Simulation summary

We ran DFT (LDA) on orthorhombic Ni4Pb4Y3 (space group Immm) (lattice fixed to that of Y3Ni4Ge4) and found that its D(E) averaged from about 0.4 eV below to about 0.4 eV above E_F is 0.566 states/eV per atom.